Simulation summary

DFT-PBEsol predicts that tetragonal TaCrAl$_6$ (#123) has a ρ of 5.518 g/cc, an avg. NN distance r$_{NN}$ of 2.684 Å, a lattice parameter a of 3.796 Å, a lattice parameter c of 8.248 Å and a ⟨d$_{NN}$⟩ (Ta site, 12-fold coordination) of 2.805 Å.
hybrid DFT (HSE06) gives monoclinic Sc$_3$CuAu (#10) an average volume per atom of 21 Å³/atom.
OFR2 gives TiMoGe (Pnma) (at 5 GPa) an average volume per atom of 15 Å³/atom.
DFT (r2SCAN) gives hexagonal Nb$_4$GaC$_3$ (#194) ((0001) plane strained biaxially by -1.6%) a perpendicular strain ε$_⊥$ along the (0001) normal of 1.335 %.